DFT results

rev-vdW-DF2 predicts that the surface reaction MoO2(CH3)Cl_ads → MoO2Cl_ads + CH3_ads over Mo(110) (remark: this method missed its lab check; the barrier may be too low, as DFT didn't follow the whole path) has an activation barrier from the adsorbed reactant of 0.33 eV.
PBEsol predicts that Cu-vacancy-assisted migration of Cu-site Nb in Cu (copper) (path: the lowest for long-range travel) (remark: a rival form or path lies close; this method missed its lab check) has a migration volume (positive if pressure raises the barrier) of 2.1 Å³, a slope of the migration barrier with tensile biaxial strain in the (111) plane (minimum over orientations) of -39 meV/%, a slope of the migration barrier with tensile biaxial strain in the (111) plane (maximum over orientations) of -17 meV/%, a slope of the migration barrier with tensile strain under uniaxial stress along [100] (minimum over orientations) of -69 meV/% and a slope of the migration barrier with tensile strain under uniaxial stress along [100] (maximum over orientations) of 44 meV/%.
ωB97M-V//ωB97X-D3(BJ) predicts that the gas-phase ion-pair formation e⁻ + Rh(iPr-amd)(CO) → Rh(iPr-amd)⁻ + CO⁺ + e⁻ (iPr-amd: N,N'-diisopropylacetamidinato) (remark: not checked against measurements; a ground state's spin is unsure) has a thermochemical threshold energy at 0 K of 16.06 eV.
PBEsol predicts that a freestanding (100) thin film (t = 0.42 nm) of cubic CoAl (cobalt aluminide) [Pm-3m] (3 atomic layers, both faces Al-terminated, 300 K, current along [011]) (remark: not checked against measurements) has a ballistic conductance per width of 4.75 G₀/nm, a ballistic conductance per cross-sectional area of 0.870 ×10¹⁵ S/m², a ratio to the bulk's ballistic conductance per area of 1.99, a ratio to the bulk's conductivity (at the same constant relaxation time) of 2.06 and a share of the ballistic conductance in the majority spin channel of 64 %.